Simulation summary

Calculations on a body-centered cubic Nb(110)/cubic IrP₃(110) stack with r2SCAN+rVV10 yield a smallest cross-interface atomic separation of 2.36 Å and an interface dipole Δ of -0.31 eV.
With a dielectric-dependent hybrid+SOC, we obtain for the junction between β-(AlₓIn₁₋ₓ)₂O₃ (x = 0.75) and β-(AlₓGa₁₋ₓ)₂O₃ (x = 0.375), (2̄01) orientation, at the in-plane lattice constant of β-Ga₂O₃ (remark: this method failed a lab check: barrier for holes) a hole barrier from the first layer into the second layer of 0.041 eV.
Calculations on Cu(111) on a Hf-terminated SrHfO₃(101) substrate with r2SCAN+rVV10 with HSE06 band edges yield an electron injection barrier of 2.77 eV.
Calculations on a Sc₂Sb/SiGe(001) stack with r2SCAN with HSE06 band edges (remark: this method failed its lab check) yield an electron injection barrier of 0.38 eV and a hole injection barrier of 0.65 eV.